Computed values

compound  symmetry  functional  remark  highest zone-center phonon [cm⁻¹]
LiInK2TeSe  I212121, no. 24  DFT-PBEsol  without LO-TO splitting  314